DFT results

Crystal & Space group & Case & Theory & Remark & Result \\
\hline
tetragonal BaLaAgO$_4$ (barium lanthanum silver oxide) & No. 107 & - & vdW-DF-C09 & - & average DOS within approximately ±0.4 eV of the Fermi level 0.233 states/eV per atom \\
MgZn7O8 & C2/m & - & LDA & - & calculated largest E$_g$ near the Fermi energy 1.101 eV; calculated E$_{LUMO}$ − E$_{HOMO}$ 1.101 eV \\
monoclinic TiHfS$_2$Se$_2$ & No. 10 & - & LDA & - & average DOS within approximately ±0.2 eV of the Fermi level 0.151 states/eV per atom \\
cubic intermetallic TiV$_2$Mo & No. 225 & (110) slab, 8.6 Å film & r²SCAN & - & average DOS within approximately ±0.2 eV of the Fermi level 1.603 states/eV per atom \\
tetragonal intermetallic WFe$_2$Al & No. 123 & (110) slab, 12.1 Å film & r²SCAN & - & average DOS within approximately ±0.2 eV of the Fermi level 0.916 states/eV per atom \\
orthorhombic TaCoSi (tantalum cobalt silicide) & No. 62 & - & HSE06 & - & average DOS within approximately ±0.4 eV of the Fermi level 0.205 states/eV per atom \\
zinc metasilicate ilmenite & - & (11-20) slab, 4.8 Å film & PBEsol & - & calculated electronic band gap 2.82 eV \\
trirutile-type lithium hexafluorogermanate & - & (101) slab, 8.1 Å film & r²SCAN+rVV10 & - & EA 1.86 eV \\
orthorhombic intermetallic Ca$_2$LaIr & No. 62 & (001) slab, 9.8 Å film & HSE12s & - & calculated electronic band gap 0.00 eV \\
hexagonal intermetallic Ca$_3$CoIn$_3$Sn$_2$ & No. 189 & cadmium-for-tin substitution (Cd$_{Sn}$), 1 in 6 & SCAN+rVV10 & doubtful: it includes the strain energy of another functional's geometry & ΔE$_{sub}$ 0.44 eV \\
trigonal lanthanum lutetium oxide & No. 156 & (11-20) slab, 7.5 Å film & r²SCAN & - & average nearest-neighbor distance 2.189 Å; distance between the top and bottom atomic planes of the slab 6.003 Å; minimum interatomic distance 2.117 Å \\
rhombohedral Hg$_2$Cd$_4$SSe$_5$ & No. 146 & neutral mercury-site vacancy (V$_{Hg}$) (site 2 of 2), 24-atom cell & HSE06 & doubtful: the moment doesn't fit the electron count, so bands are partly filled on this k-mesh & calculated largest E$_g$ near the Fermi energy 1.035 eV; calculated E$_{LUMO}$ − E$_{HOMO}$ 0.000 eV; cell spin magnetic moment 1 μB; maximum local spin moment 0.345 μB \\
triclinic Al$_2$Ga$_2$N$_3$As & No. 1 & sulfur-for-arsenic substitution (S$_{As}$) (next to 1 Al and 3 Ga), 1 in 4 & MACE-MPA-0 (machine-learned potential) & - & ΔE$_{sub}$ -1.13 eV \\
tetragonal intermetallic Pd$_4$Au$_3$Sn & No. 139 & - & PBEsol & - & B$_0$ 179 GPa \\
monoclinic BaInGa$_2$Ge (barium indium gallium germanide) & No. 5 & (100) slab, 7.2 Å film & HSE06 & - & work function φ 3.74 eV \\
cubic intermetallic NbFe$_2$In & No. 225 & neutral indium antisite on the iron site (In$_{Fe}$), 32-atom cell & LDA & - & average DOS within approximately ±0.4 eV of the Fermi level 0.689 states/eV per atom; spin polarisation in the vicinity of the Fermi level 7.00 %; cell spin magnetic moment 1.084 μB; maximum local spin moment 0.690 μB \\
tetragonal PdPtGe (palladium platinum germanide) & No. 129 & - & PBEsol & - & average DOS within approximately ±0.4 eV of the Fermi level 0.183 states/eV per atom; arithmetic mean of the Voigt and Reuss shear moduli 31.04 GPa; Young's modulus E in the Hill approximation 88.21 GPa; elastic stiffness c11 232.6 GPa; elastic stiffness c12 166.3 GPa; elastic stiffness c13 138.4 GPa \\
rhombohedral intermetallic BaAu$_2$Sn & No. 166 & - & MACE-MPA-0 (machine-learned potential) & - & elastic stiffness c44 15.98 GPa; ν (Hill average) 0.312; longitudinal sound speed in the polycrystalline material 2.564 km/s; transverse wave speed c$_T$ in a polycrystalline solid 1.339 km/s; θ$_D$^el 145.2 K \\
orthorhombic intermetallic Co$_4$Ni$_3$ & No. 71 & (110) slab, 8.0 Å film & EAM (force field) & - & specific surface energy 2.79 J/m^2 \\
BaSi2 & P4332 & N substituting for Si, 12.5% N & r²SCAN & - & calculated E$_{LUMO}$ − E$_{HOMO}$ 0.000 eV \\
cubic intermetallic IrPd$_7$ & No. 225 & lithium-for-iridium substitution (Li$_{Ir}$), 1 in 4 & r²SCAN & - & ΔE$_{sub}$ -1.08 eV \\
monoclinic Ta$_2$Hf$_2$Mo$_3$ZrC$_4$N$_4$ & No. 12 & - & r²SCAN & - & ΔE$_f$ -0.85 eV/atom \\
MoIr3 & P63/mmc & Pt substituting for Ir, 1 in 18 & r²SCAN+SOC & - & average DOS within approximately ±0.4 eV of the Fermi level 0.661 states/eV per atom \\
tetragonal Ti$_4$N$_3$ (titanium nitride) & No. 139 & (100) slab, 10.4 Å film & LDA & - & average DOS within approximately ±0.2 eV of the Fermi level 0.603 states/eV per atom \\
tetragonal ordered CdS$_{0.75}$Se$_{0.25}$ & No. 115 & - & evGW0@r²SCAN & - & calculated largest E$_g$ near the Fermi energy 1.683 eV; calculated E$_{LUMO}$ − E$_{HOMO}$ 1.683 eV \\
V & - & (111) film, about 8 Å thick, with W for the outermost V & PBEsol & - & work function φ 4.21 eV \\
triclinic FrSnTe$_3$ (francium tin telluride) & No. 2 & indium-for-tin substitution (In$_{Sn}$), 1 in 6 & PBEsol & - & ΔE$_{sub}$ 0.19 eV \\
MgCo5Ga4 & P4/mmm & (110) surface, 4.1 Å film & HSE06 & - & calculated electronic band gap 0.00 eV \\
tetragonal Ra$_2$MgF$_6$ (radium magnesium fluoride) & No. 139 & (100) slab, 4.1 Å film & PBEsol & - & EA 1.73 eV \\
monoclinic indium tantalate & - & platinum-for-tantalum substitution (Pt$_{Ta}$), 1 in 4 & HSE06 & - & calculated largest E$_g$ near the Fermi energy 2.304 eV; calculated E$_{LUMO}$ − E$_{HOMO}$ 1.302 eV; cell spin magnetic moment 1 μB; maximum local spin moment 0.350 μB \\
tetragonal intermetallic YSc$_3$Cu$_4$ & No. 123 & - & r²SCAN+SOC & - & average DOS within approximately ±0.4 eV of the Fermi level 0.692 states/eV per atom \\
hexagonal intermetallic Pt$_3$Ag & No. 187 & copper-for-silver substitution (Cu$_{Ag}$), 1 in 9 & r²SCAN & - & ΔE$_{sub}$ -0.09 eV \\